DFT results

calcite-type ScBO3 (R-3c) / r2SCAN meta-GGA / energy gain upon hole self-trapping 0.73 eV / hole polaron level above the VBM 1.97 eV
rhombohedral Cd2Li8As2Se3 (R-3m) / DD-RSH-CAM with spin-orbit coupling / computed DD-RSH-CAM minimum direct gap minus fundamental gap 0.00 eV